Computed values

At the r2SCAN with semicore states level, an In atom (bonded to 6 O at 2.11 to 2.51 Å) in amorphous InGaZnO4 generated with a cooling rate of 3 K/ps (undefected host, quenched structure no. 5) (remark: such values missed their lab check, which had only other elements; a learned potential made the glass) shows an indium-115 quadrupolar coupling C_Q of 290 MHz.
According to transition-state theory with Eckart tunneling on PW6B95-D3(BJ)//ωB97X-D3(BJ), the gas-phase reaction Al(CH3CH(CH3)O)(CH3)2 + Si(OCH3)(OSiH3)3 → Al(CH3CH(CH3)O)(CH3O)(CH3) + Si(CH3)(OSiH3)3 (second reactant: a molecular model of a methoxy group; surface modeled: silica) (remark: not checked against measurements) has a log₁₀ of the second-order rate constant (cm³ molecule⁻¹ s⁻¹) in the infinite-pressure limit at 100 °C of -21.3, a log₁₀ of the second-order rate constant (cm³ molecule⁻¹ s⁻¹) in the infinite-pressure limit at 200 °C of -20.8, a log₁₀ of the second-order rate constant (cm³ molecule⁻¹ s⁻¹) in the infinite-pressure limit at 300 °C of -20.4 and a log₁₀ of the second-order rate constant (cm³ molecule⁻¹ s⁻¹) in the infinite-pressure limit at 400 °C of -20.1.
According to HSE06 on r2SCAN geometries, an In atom (neighbours O at 2.06, 2.08, 2.10, 2.19 and 2.27 Å; nearest metal Zn at 3.07 Å; 4.53 Å from the defect) at interstitial H (charge 0; as H on metal; nearest metals Zn at 1.7 Å, Zn at 2.1 Å, Zn at 2.8 Å, Zn at 3.0 Å and Zn at 3.1 Å) in amorphous In-Zn oxide (In:Zn = 1:3) (remark: a learned potential made the glass; the structure isn't a minimum in HSE06; this form is never the stable one in HSE06) has a l = 0 component of the spin population in the atom's PAW augmentation sphere of -0.001 electrons, a l = 1 projected spin population in the atom's PAW augmentation sphere of 0.000 electrons and a net spin of d character in the atom's projector augmented-wave sphere of 0.000 electrons.
According to r2SCAN meta-GGA, a Zn atom (bonded to 4 O; 3.16 Å from the defect) at interstitial H (charge +1; as a hydroxyl; nearest metals Zn at 2.3 Å, Ga at 2.4 Å, Ga at 2.7 Å, Zn at 2.8 Å and Zn at 3.2 Å) in amorphous In-Ga-Zn oxide (In:Ga:Zn = 1:1:4) (remark: such values missed their lab check; a learned potential made the glass; includes a lasting rearrangement of the glass) has a ⁶⁷Zn quadrupolar coupling constant C_Q of 22.5 MHz and a quadrupole asymmetry parameter η of 0.89.
At the HSE06-D3(BJ)//r2SCAN+rVV10 level, the reaction As (second layer) + Ge (top layer) → As (top layer) + Ge (second layer) (direct exchange between the top two layers; the two bonded atoms swap places directly, with no adatom or vacancy to help) on clean Ge(001)-(2×1) (in-plane supercell area 2.56 nm²) (remark: not checked against measurements; its electronic state is in doubt) shows an activation energy Ea of 1.42 eV and a ΔE‡_rev of 1.90 eV.
At the r2SCAN meta-GGA level, an In atom (bonded to 5 O; 2.63 Å from the defect) at an O vacancy (charge +2; the missing O was bonded to 2 In and 1 Zn; nearest metals Zn at 2.0 Å, In at 2.3 Å, In at 2.6 Å, Ga at 3.2 Å and Zn at 3.3 Å) in amorphous 3:1:2 indium-gallium-zinc oxide (remark: such values missed their lab check, which had only other elements; a learned potential made the glass) shows an indium-115 quadrupolar coupling C_Q of 342 MHz and a quadrupole asymmetry parameter η of 0.14.
At the r2SCAN+rVV10 on r2SCAN geometries level, an extra Zn atom in organosilicate glass (SiCOH) with one methyl group to each Si (Fermi level at mid-gap) (remark: not checked against measurements; the glass is a bond-switching model; no lower charge was tried) shows an equilibrium charge state of 0.00 e.
At the HSE06 hybrid DFT level, a Cu-for-Ti substitution in anatase TiO2 (charge -1, spin 1, about D2d symmetry, nucleus: Cu with 6 O at 1.96 to 1.99 Å, part of the defect and with the most spin) (remark: transition-metal guests' couplings missed their lab check; much of the isotropic part may be the PAW potential's error; the orbital term is left out, and may be large) shows a copper-63 hyperfine interaction along the principal axis of weakest coupling of -262 MHz, a ⁶³Cu principal hyperfine coupling constant (intermediate in magnitude) of -262 MHz, a ⁶³Cu principal hyperfine coupling constant (largest in magnitude) of -289 MHz and an A_iso^core(⁶³Cu) of -169 MHz.
According to transition-state theory on rev-vdW-DF2//r2SCAN+rVV10, the reaction O-H* + Hf(NMe2)4 → O-Hf(NMe2)3* + HNMe2 (Hf(NMe2)4 = tetrakis(dimethylamido)hafnium) at a full inhibitor layer of trimethoxy(propyl)silane (bound by Si(nPr)(OMe)3 + H* → SiC5H13O2* + CH4O; 2.0 per nm²), less one molecule per cell, on a-WO3 surface (4.1 OH nm⁻²) representing the native oxide of tungsten (1.46 nm² surface unit cell, gas-phase pressure of 10 Pa) (remark: not checked against measurements; from a constrained structure, not a true saddle; one patch of a glass that a learned potential made; with estimated vibrations) has an activation energy for reaction out of the adsorbed state from the Arrhenius equation at 250 °C of 0.59 eV, a log10 k_fwd (k_fwd in s⁻¹, adsorbed reactant) at 250 °C of 4.3, a log10 of the rate constant of the reverse reaction in s⁻¹ at 250 °C of 3.2 and a log10 of the reaction probability at 250 °C of -6.2.
According to optB88-vdW//r2SCAN+rVV10, Mo(CO)6 adsorbed on a full inhibitor layer of butyl(dimethylamino)dimethylsilane (bound by SiMe2(nBu)(NMe2) → SiC8H20N* + ½ H2; 2.0 per nm²) on bare W(110) (1.48 nm² cell) (remark: not checked against measurements; it binds more strongly between the inhibitors) has an energy change on adsorption of the intact molecule (negative if bound) of -0.73 eV.
At the transition-state theory on PBE0-D3(BJ) on r2SCAN+rVV10 geometries level, one HCl molecule in organosilicate glass (SiCOH) with CH2 as a quarter of its bridges (modelled as Si32C16O48H32) (remark: not checked against measurements; the glass is a bond-switching model; may hold only below about 10^4 Pa; uncertain by an order of magnitude or more; a real film may be far more permeable; in some cells the top is approximate, as no saddle converged, or what the saddle joins is unconfirmed, or the barrier is only a lower bound for its path, or a lower path may be missing) shows a decadic logarithm of the gas permeability coefficient in mol/(m s Pa), low-concentration limit, 25 °C, median of 5 model cells of -26.5.
At the RPBE on r2SCAN+rVV10 geometries level, one V atom on a substrate-free 1H-WS2 single layer with an isolated S vacancy in the upper atomic plane of S (remark: not checked against measurements; from below, a trap on the path costs more to leave) shows a ΔE‡ for downward passage through the sheet, relative to the landing site on the upper face of 4.41 eV and an activation energy for passing through the sheet from below, starting from the landing site of 2.81 eV.
At the scalar-relativistic r2SCAN level, a two-atom system of uncharged Sc and La in free space (lowest-energy electronic solution found, head-on encounter, energy as ECM) (remark: not checked against measurements) shows a minimum internuclear distance at a collision energy of 300 eV of 0.862 Å, a minimum internuclear distance at a collision energy of 1000 eV of 0.609 Å and a minimum internuclear distance at a collision energy of 3000 eV of 0.4284 Å.
According to DFT (PBEsol), a 6-atom Ir cluster on bare MgO(100) (lowest form found, unreacted with the surface) (remark: the same calculation in r2SCAN+rVV10 missed its lab check; a larger cell may hold a lower, longer shape; the program warned about an electronic state) has a single-atom removal energy, referenced to an isolated adatom on the surface of 4.60 eV.
At the r2SCAN meta-GGA level, an N dangling bond (backed by three Ga) with O in place of the N near the interface of Al2O3 on GaN(0001) (1.2 Å into the GaN from interface 2, the N face, (000-1), of GaN against Al2O3) (remark: one site in one model; shallow levels aren't counted) shows a thermodynamically stable charge state for all Fermi levels in the GaN gap of 0.00 e.
At the ωB97X-D3(BJ) level, gaseous Rh(O)H⁻ (doublet, anion of: hydridooxorhodium) (remark: a ground state's spin is unsure) shows a Rh partial atomic charge (Hirshfeld) of -0.27 e, an O partial atomic charge (Hirshfeld) of -0.52 e, a H partial atomic charge (Hirshfeld) of -0.21 e, a Hirshfeld Nα − Nβ for the Rh atom of 0.68, a Hirshfeld Nα − Nβ for the O atom of 0.32 and a Hirshfeld Nα − Nβ for the H atom of 0.00.
According to PBEsol on rescaled r2SCAN geometries, an unsupported (100) film with a thickness of 0.64 nm, made of cubic TiN (Fm-3m, cubic) (3-atomic-layer slab, ordered F adsorption on the top side at a coverage of 5.6 × 10¹⁴ atoms/cm²) has a density of states at the Fermi energy per conductor atom of 0.326 states/(eV atom).
According to HSE06-D3(BJ)//r2SCAN+rVV10, the reaction SiH2* → SiH* + H* (decomposition of an adsorbed fragment; the group's H moves to a surface Ge atom that is bonded to its site) bridging neighbouring atoms of two dimers in one row (Ge and Ge) on otherwise bare Ge(001)-(2×1) strained −1.5% in plane (in-plane supercell area 2.48 nm²) (remark: not checked against measurements) has a reaction energy of 0.47 eV and a reaction energy into the product at the optimal site identified of -0.19 eV.
According to ωB97M-V//ωB97X-D3(BJ), gaseous NbO(NH2)2 (name: diamidooxoniobium) has a weight of Nb-centered 4d orbitals in the relaxed anion's excess-electron orbital of 56 %, a weight of Nb-centered 5s orbitals in the relaxed anion's excess-electron orbital of 39 % and a root-mean-square (RMS) radius of the orbital occupied by the extra electron in the geometry-optimized anion of 2.0 Å.
At the rev-vdW-DF2//r2SCAN+rVV10 level, the etch reaction Mo(s) + 3 Hhfac(g) → Mo(hfac)3(g) + 1.5 H2(g) of bulk Mo (Im-3m) (remark: only r2SCAN+rVV10 has a lab check's verdict) shows an energy of the overall reaction per atom removed of -0.81 eV.
At the ωB97M-V//ωB97X-D3(BJ) level, gaseous FeCpCl (name: chloro(cyclopentadienyl)iron) (remark: a ground state's spin is unsure; spin-contaminated) shows a cation energy change on optimisation from the neutral molecule's geometry of -0.17 eV.
According to CCSD(T)//ωB97X-D3(BJ), the process GeH2F2(g) + e⁻ → GeH2F(g) + F⁺(g) + 2e⁻ (remark: not checked against measurements) has a thermochemical threshold Eth(0 K) of 22.93 eV.
At the RPBE//r2SCAN+rVV10 level, the reaction Zn(NH3)* + NH3(g) → Zn(NH3)2* at a top Zn atom (originally bonded to 5 F) on ZnF2 (110) (1.65 nm² slab cell) (remark: not checked against measurements; a state may be metastable) shows a reaction energy of ligand uptake of -0.26 eV.
According to transition-state theory on HSE06-D3(BJ)//r2SCAN+rVV10, the reaction O-H* + Ru(EtCp)(dmpd) → O-Ru(EtCp)* + Hdmpd (Ru(EtCp)(dmpd) = (2,4-dimethylpentadienyl)(ethylcyclopentadienyl)ruthenium) on amorphous Al2O3 with 7.2 OH/nm² (1.11 nm² surface unit cell, gas-phase pressure of 10 Pa) (remark: r2SCAN+rVV10 missed its lab check on sticking probabilities; crowded by its periodic images; one patch of a glass that a learned potential made; the slab has a lower form) has an activation energy for reaction out of the adsorbed state from the Arrhenius equation at 250 °C of 1.42 eV, a log10 k_fwd (k_fwd in s⁻¹, adsorbed reactant) at 250 °C of -2.1, a log10 of the rate constant of the reverse reaction in s⁻¹ at 250 °C of 9.7 and a log10 of the reaction probability at 250 °C of -8.3.